First-principles data

- cubic Y2O3 (Ia-3), Ge on Y's site next to interstitial O, charge +1, on the Y site with 6 O at 2.25 to 2.33 Å: r²SCAN (remark: such values missed their lab check) O 1s XPS binding energy shift from the pristine host (initial-state approximation, one atom 2.7 Å away from the defect center) -0.28 eV, O 1s XPS binding energy shift from the pristine host (initial-state approximation, one atom 3.6 Å away from the defect center) 0.23 eV, O 1s binding-energy shift from the defect-free crystal in the initial-state approximation (average of 2 atoms 3.9 Å from the defect center) 0.15 eV
- HfZrO4 (Pc), Ta on Hf's site next to a vacancy of Zr, polar orthorhombic phase, Hf and Zr in alternate (001) planes, charge -3: r²SCAN (remark: such values missed their lab check) O 1s XPS binding energy shift from the pristine host (initial-state approximation, one atom 3.0 Å away from the defect center) -0.98 eV, O 1s XPS binding energy shift from the pristine host (initial-state approximation, one atom 3.1 Å away from the defect center) -0.94 eV, O 1s XPS binding energy shift from the pristine host (initial-state approximation, one atom 3.2 Å away from the defect center) -0.10 eV, O 1s XPS binding energy shift from the pristine host (initial-state approximation, one atom 3.6 Å away from the defect center) -0.10 eV, oxygen 1s initial-state core-level shift (CLS) in binding energy with respect to the pristine crystal, for the one atom with the lower value among 2 inequivalent types 4.0 Å from the center of the defect -0.93 eV, initial-state O 1s core-level shift (CLS, binding-energy scale) from pristine bulk for one atom in the shell 4.0 Å from the defect center, higher in value of the shell's 2 site classes -0.24 eV
- monoclinic ZrO₂ (P2₁/c), defect pair of Sr replacing Zr and Ti replacing Zr, net charge -2 e: r²SCAN (remark: such values missed their lab check) oxygen 1s initial-state core-level shift (CLS) in binding energy with respect to the pristine crystal, for the one atom with the lower value among 2 inequivalent types 3.2 Å from the center of the defect -0.90 eV, initial-state O 1s core-level shift (CLS, binding-energy scale) from pristine bulk for one atom in the shell 3.2 Å from the defect center, higher in value of the shell's 2 site classes -0.76 eV, O 1s XPS binding energy shift from the pristine host (initial-state approximation, one atom 3.4 Å away from the defect center) -0.98 eV, O 1s XPS binding energy shift from the pristine host (initial-state approximation, one atom 3.5 Å away from the defect center) -0.29 eV, oxygen 1s initial-state core-level shift (CLS) in binding energy with respect to the pristine crystal, for the one atom with the lower value among 2 inequivalent types 4.0 Å from the center of the defect -0.69 eV, initial-state O 1s core-level shift (CLS, binding-energy scale) from pristine bulk for one atom in the shell 4.0 Å from the defect center, higher in value of the shell's 2 site classes -0.26 eV
- baddeleyite-type HfO₂, defect pair of Sc replacing Hf and W replacing Hf, net charge +1 e: r²SCAN (remark: such values missed their lab check) oxygen 1s initial-state core-level shift (CLS) in binding energy with respect to the pristine crystal, for the one atom with the lower value among 2 inequivalent types 3.0 Å from the center of the defect 0.08 eV, initial-state O 1s core-level shift (CLS, binding-energy scale) from pristine bulk for one atom in the shell 3.0 Å from the defect center, higher in value of the shell's 2 site classes 0.78 eV, O 1s XPS binding energy shift from the pristine host (initial-state approximation, one atom 3.3 Å away from the defect center) 0.87 eV, O 1s XPS binding energy shift from the pristine host (initial-state approximation, one atom 3.4 Å away from the defect center) -0.05 eV, oxygen 1s initial-state core-level shift (CLS) in binding energy with respect to the pristine crystal, for the one atom with the lower value among 2 inequivalent types 3.8 Å from the center of the defect -0.06 eV, initial-state O 1s core-level shift (CLS, binding-energy scale) from pristine bulk for one atom in the shell 3.8 Å from the defect center, higher in value of the shell's 2 site classes 0.64 eV
- bixbyite In2O3 (Ia-3), Mo on In's site next to N on O's site, charge +2, on the In site with 6 O at 2.13 to 2.23 Å: r²SCAN (remark: such values missed their lab check) O 1s XPS binding energy shift from the pristine host (initial-state approximation, one atom 2.1 Å away from the defect center) 1.47 eV, oxygen 1s initial-state core-level shift (CLS) in binding energy with respect to the pristine crystal, for the one atom with the lower value among 2 inequivalent types 2.3 Å from the center of the defect 0.84 eV, initial-state O 1s core-level shift (CLS, binding-energy scale) from pristine bulk for one atom in the shell 2.3 Å from the defect center, higher in value of the shell's 2 site classes 1.58 eV, O 1s XPS binding energy shift from the pristine host (initial-state approximation, one atom 2.4 Å away from the defect center) 1.50 eV, O 1s XPS binding energy shift from the pristine host (initial-state approximation, one atom 3.2 Å away from the defect center) 0.55 eV, O 1s XPS binding energy shift from the pristine host (initial-state approximation, one atom 3.5 Å away from the defect center) 0.76 eV
- hexagonal La₂O₃ (P-3m1), defect pair of Al replacing La and an interstitial H atom, net charge -1 e: r²SCAN (remark: such values missed their lab check) O 1s XPS binding energy shift from the pristine host (initial-state approximation, one atom 0.7 Å away from the defect center) 0.06 eV, O 1s XPS binding energy shift from the pristine host (initial-state approximation, one atom 2.6 Å away from the defect center) 0.12 eV, O 1s XPS binding energy shift from the pristine host (initial-state approximation, one atom 2.7 Å away from the defect center) -0.07 eV, O 1s XPS binding energy shift from the pristine host (initial-state approximation, one atom 2.8 Å away from the defect center) -0.07 eV, O 1s binding-energy shift from the defect-free crystal in the initial-state approximation (average of 2 atoms 3.4 Å from the defect center) 0.06 eV, O 1s XPS binding energy shift from the pristine host (initial-state approximation, one atom 3.6 Å away from the defect center) -0.43 eV